| Formula | Space group | Case | Method | Remark | Result | experimental value |
|---|---|---|---|---|---|---|
| Li2CO3 | C2/m | - | mBJ | - | electron effective mass 2.20 electron masses | - |
| Cu4GeSiO8 | I-4, tetragonal | - | r²SCAN | - | magnetic moment 0.29 μB per atom | - |
| Mo4Ag | Fmmm | -1.5% uniaxial strain along [010] | EAM (force field) | - | volume 16.0 Å³ per atom | - |
| Al2CTe | R3m, rhombohedral | - | HSE06 | - | calculated smallest direct gap 1.091 eV | - |
| Hf2ZrTiO8 | P2, monoclinic | biaxially strained by +1% in the (001) plane | GGA-PBEsol | - | lattice constant a 5.605 Å; lattice constant b 5.611 Å; lattice constant c 5.812 Å; density 6.464 g/cm³; mean distance to the nearest neighbour 2.010 Å; shortest distance from Ti to its first shell of neighbours 1.972 Å | - |
| Cd3Hg2Se5 | I-4m2 | - | Stillinger-Weber (force field) | - | volume 27.9 Å³ per atom | - |
| MgAg2Al | Fm-3m, cubic | - | GGA-PBEsol | - | calculated band gap 0.00 eV | - |
| Mg4SnSiO8 | F-43m, cubic | biaxially strained by -0.8% in the (001) plane | GGA-PBEsol | - | density 4.271 g/cm³; mean distance to the nearest neighbour 1.869 Å; shortest distance from Si to its first shell of neighbours 1.695 Å; longest distance from Si to its first shell of neighbours 1.695 Å; strain normal to the (001) plane 0.777 % | - |
| HfZr2TiO8 | C222, orthorhombic | biaxially strained by -2% in the (001) plane | LDA | - | electron effective mass 0.73 electron masses | - |
| La2PbZrO6 | R-3 | - | r2SCAN+rVV10 | without LO-TO splitting | highest zone-center phonon 655 cm⁻¹ | - |
| WMoAl10 | P312, trigonal | - | EAM (force field) | without LO-TO splitting | highest zone-center phonon 280 cm⁻¹ | - |
| magnesium cyanamide (MgCN2) | R-3m, rhombohedral | - | GGA-PBE | - | volume 11.2 Å³ per atom | - |
| CdZnSe2 | P3m1 | - | r²SCAN | - | density 5.416 g/cm³; mean distance to the nearest neighbour 2.521 Å; lattice constant a 4.156 Å; lattice constant c 13.77 Å; mean distance from the Se site to its 4 nearest neighbours 2.560 Å | - |
| elpasolite (dipotassium sodium hexafluoroaluminate) | - | under biaxial strain of +1.5% in the (111) plane, other dimensions fixed | GGA-PBE | - | lowest optical phonon at the zone centre (negative if imaginary) 38.15 cm⁻¹; mean electronic relative permittivity 1.949; long-wavelength refractive index (mean over directions) 1.396; birefringence (extraordinary less ordinary index) 0.000 | unstrained K2NaAlF6 (elpasolite, Fm-3m): refractive index 1.376 (at 589 nm) |
| A15 Mo3Pt | Pm-3n | -2.4% uniaxial strain along [111], other dimensions held | WC | - | density of states within about 0.2 eV of the Fermi level 0.962 states/eV per atom | - |
| Cs2NiO2 | I4/mmm, tetragonal | fixed Rb2NiO2 cell | GGA-PBE | - | calculated band gap 1.08 eV | - |
| Cu2CoGa | Fm-3m | - | GGA-PBE | - | density of states within about 0.2 eV of the Fermi level 0.750 states/eV per atom; mean Fermi velocity 3.827 10⁵ m/s; spin polarisation near the Fermi level -36.31 %; largest spin moment on one atom 0.658 μB | - |
| WMoN2 | P3m1 | - | LDA | doubtful: it includes the strain energy of another functional's geometry | formation energy -0.72 eV per atom | - |
| AlI3O9 | P63, hexagonal | fixed GaI3O9 cell | GGA-PBE | - | calculated smallest direct gap 3.536 eV | - |
| niobium germanium carbide (Nb2GeC) | P3m1, trigonal | - | SevenNet-l3i5 (machine-learned potential) | - | volume 17.1 Å³ per atom | - |
| hcp Mg | P63/mmc | - | GGA-PBE | - | density 1.771 g/cm³; mean distance to the nearest neighbour 3.159 Å; lattice constant a 3.206 Å; lattice constant c 5.120 Å; mean distance from the Mg site to its 12 nearest neighbours 3.182 Å | density 1.74 g/cm³ (HCP, 298 K), a = 3.2, c = 5.2 Å (hcp, 298 K) |
| antiperovskite Ca3SnO | - | - | MACE-MPA-0 (machine-learned potential) | - | bulk modulus 61 GPa | - |
| lithium thioindate (LiInS2) | P3m1, trigonal | - | r2SCAN+D3(BJ) | - | formation energy -1.10 eV per atom | - |
| wurtzite aluminum arsenide | P63mc, hexagonal | fixed GaAs cell | r²SCAN | - | hole mass (harmonic mean over directions) 0.329 m_e; shear modulus (Hill average) 44.12 GPa; Young's modulus (Hill average) 111.5 GPa; elastic constant C11 144.1 GPa; elastic constant C12 53.93 GPa | unstrained AlAs (F-43m): shear modulus 44 GPa, Young's modulus 116 GPa |